DFT results

With r²SCAN+U+rVV10, we obtain for a (010) slab of monoclinic WRb2OF6 in Cm, monoclinic a surface energy of 0.3 J/m2.
With r²SCAN, we obtain for the (102) surface of CaCu2Ga8 in I4/mmm a surface energy of 0.9 J/m2.
With r²SCAN, we obtain for a (100) slab of monoclinic RhOs3SrB4 in P2, monoclinic a surface energy of 1.9 J/m2.
Calculations on a (10-1) slab of triclinic Al2Fe3Si3 in P-1, triclinic (spin-paired calculation) with r²SCAN yield a surface energy of 2.0 J/m2.
With r²SCAN, we obtain for the (111) surface of MgIr2O4 in Fd-3m a surface energy of 1.5 J/m2.
Calculations on a (100) slab of cubic Y6LuSbSe7 in F-43m, cubic with r²SCAN yield a surface energy of 0.5 J/m2.
Calculations on a (101) slab of monoclinic Ba3Si4H2 in C2/c, monoclinic with r²SCAN yield a surface energy of 0.3 J/m2.
With r²SCAN, we obtain for a (010) slab of monoclinic MgSiBP3 in Cc, monoclinic a surface energy of 0.8 J/m2.
With r²SCAN, we obtain for the (11-23) surface of InGa2AlBi2Sb2 in R3m a surface energy of 0.6 J/m2.
With r²SCAN, we obtain for a (101) slab of orthorhombic AlNiYSi in Cmcm, orthorhombic (spin-paired calculation) a surface energy of 1.6 J/m2.
Calculations on the (102) surface of NaAlTe2 in I-42d with r²SCAN+rVV10 yield a surface energy of 0.4 J/m2.
Calculations on a (10-11) slab of hexagonal InTe in P6_3/mmc, hexagonal with r²SCAN+rVV10 yield a surface energy of 0.4 J/m2.
With r²SCAN, we obtain for a (111) slab of cubic CdMg23Sr6 in Fm-3m, cubic a surface energy of 0.7 J/m2.
With r²SCAN+rVV10, we obtain for a (10-10) slab of hexagonal ScS in P6_3/mmc, hexagonal a surface energy of 1.2 J/m2.
With r²SCAN, we obtain for a (120) slab of triclinic TaTi2Sc7N10 in P-1, triclinic a surface energy of 1.4 J/m2.
With r²SCAN, we obtain for a (10-14) slab of rhombohedral Bi3LaNa6 in R-3m, rhombohedral a surface energy of 0.4 J/m2.
With r²SCAN, we obtain for a (0001) slab of rhombohedral AcHO in R-3m, rhombohedral a surface energy of 0.4 J/m2.
Calculations on a (10-4) slab of monoclinic FeMn2C in P2_1/c, monoclinic with r²SCAN yield a surface energy of 1.8 J/m2.
With r²SCAN+rVV10, we obtain for a (331) slab of cubic BP (remark: may be polar) a surface energy of 2.6 J/m2.
Calculations on a (100) slab of cubic NbTi6CuN8 in Fm-3m, cubic with r²SCAN yield a surface energy of 1.1 J/m2.
With r²SCAN, we obtain for a (10-14) slab of rhombohedral NbTaN3 in R-3, rhombohedral a surface energy of 1.6 J/m2.
Calculations on a (100) slab of triclinic Sn4Si2TeSe2S5 in P1, triclinic with r²SCAN+rVV10 yield a surface energy of 0.3 J/m2.
With r²SCAN+rVV10, we obtain for a (100) slab of monoclinic ClF8P in C2/c, monoclinic a surface energy of 0.1 J/m2.
With r²SCAN, we obtain for a (111) slab of orthorhombic NbTiO4 in P2_12_12, orthorhombic a surface energy of 1.1 J/m2.
Calculations on the (10-14) surface of layered LiCoO2 in R-3m (no spin) with r²SCAN+U yield a surface energy of 1.4 J/m2.
Calculations on a (110) slab of inverse Heusler CoFe2Si with r²SCAN yield a surface energy of 2.3 J/m2.
With r²SCAN, we obtain for a (20-21) slab of hexagonal Nb2ZrC3 in P6_3/mmc, hexagonal a surface energy of 2.3 J/m2.
With r²SCAN, we obtain for a (0001) slab of rhombohedral ScYLiNaSeS3 in R3m, rhombohedral (remark: may be polar) a surface energy of 1.2 J/m2.
With r²SCAN, we obtain for a (112) slab of orthorhombic Au3Rb2 in Immm, orthorhombic a surface energy of 0.3 J/m2.
Calculations on a (100) slab of orthorhombic Re4Ta2B3 in Ima2, orthorhombic with r²SCAN+rVV10 yield a surface energy of 3.2 J/m2.
With r²SCAN, we obtain for the (114) surface of Y2MgAu6 in I4/mmm a surface energy of 1.1 J/m2.
Calculations on a (0001) slab of hexagonal AlNi3Te2 in P6_3/mmc, hexagonal (spin-paired calculation) with r²SCAN+rVV10 yield a surface energy of 0.2 J/m2.